crystal	space group	system	method	result
Au2SrO4	No. 88	substitutional chlorine on the oxygen site (Cl(O))	r2SCAN with HSE06 band edges	300 K emission peak width (FWHM) for capture of a VBM hole by the 0 charge state 0.34 eV
wurtzite GaN	No. 186	boron–lithium complex (B(Ga)–Li(i))	HSE06	binding energy Eb (> 0 is attractive) for p-type limit, EF = Ev 0.17 eV; binding energy Eb (> 0 is attractive) for EF = Ev + Eg/2 0.21 eV; binding energy Eb (> 0 is attractive) for n-type limit, EF = Ec 0.21 eV; binding energy Eb (> 0 is attractive) for neutral pair from neutral constituents 0.21 eV